DFT results

With HISS, we obtain for MgYSn<sub>2</sub> (space group P4/mmm) (+1.5% shear strain between [001] and [110]) a density of states within about 0.2 eV of the Fermi level of 0.442 states/eV per atom, a mean Fermi velocity of 7.242 10⁵ m/s, an energy relative to the unstrained cell of 0.463 meV/atom and a shear stress of 0.310 GPa.
Calculations on Rh<sub>3</sub>PdGa<sub>2</sub> (space group P-3m1) with DFT (LDA) yield a density of states within about 0.2 eV of the Fermi level of 0.665 states/eV per atom.
Calculations on Rh<sub>2</sub>IrSb (space group I4/mmm) (on the lattice of Rh2CoSb) with PBEsol+SOC yield a density of states within about 0.2 eV of the Fermi level of 1.249 states/eV per atom.
With hybrid DFT (HSE06), we obtain for NbCrN (space group P4/nmm) (+4.5% shear strain between [100] and [001]) a density of states within about 0.2 eV of the Fermi level of 0.302 states/eV per atom, an energy relative to the unstrained cell of 10.07 meV/atom and a shear stress of 6.527 GPa.
Calculations on Pt<sub>2</sub>CuLi (space group Pmmm) (on the lattice of Pt2CuZn) with DFT-PBEsol yield a density of states within about 0.2 eV of the Fermi level of 0.822 states/eV per atom, a mean Fermi velocity of 3.605 10⁵ m/s, a Drude plasma energy (mean over directions) of 6.013 eV and a resistivity times mean free path, ρλ (mean over directions) of 8.230 10⁻¹⁶ Ω m².
With DFT (LDA), we obtain for ordered LaAl<sub>0.5</sub>Ga<sub>0.5</sub> (space group Amm2) (on the lattice of La2AlSi) a density of states within about 0.2 eV of the Fermi level of 1.016 states/eV per atom and a mean Fermi velocity of 2.455 10⁵ m/s.
Calculations on TiRuCu4 (space group F-43m) (on the lattice of TiAgCu4) with r2SCAN-L yield a density of states within about 0.2 eV of the Fermi level of 1.101 states/eV per atom.
With rev-vdW-DF2, we obtain for Ta4SiCN2 (space group Pmm2) (remark: doubtful: the average over energy may be far from the value at the Fermi level itself, and can even change the other way) a density of states within about 0.2 eV of the Fermi level of 0.334 states/eV per atom.
With r2SCAN+SOC, we obtain for Cu<sub>2</sub>In (space group I4/mmm) a density of states within about 0.2 eV of the Fermi level of 0.214 states/eV per atom and a mean Fermi velocity of 12.54 10⁵ m/s.
Calculations on NbSe2 (space group P42/mnm) (at 2.5 GPa) with DFT (r2SCAN) yield a density of states within about 0.2 eV of the Fermi level of 0.564 states/eV per atom.
With r2SCAN+rVV10, we obtain for Ge9C (space group R3m) (-1.6% uniaxial strain along [0001]) a density of states within about 0.2 eV of the Fermi level of 0.066 states/eV per atom, an energy relative to the unstrained cell of 2.959 meV/atom and a uniaxial stress, positive in tension of -2.907 GPa.
Calculations on Fe<sub>2</sub>NiGa (space group F-43m) with DFT (r2SCAN) yield a density of states within about 0.2 eV of the Fermi level of 0.488 states/eV per atom, a mean Fermi velocity of 4.446 10⁵ m/s, a spin polarisation near the Fermi level of -25.17 % and a largest spin moment on one atom of 2.877 μB.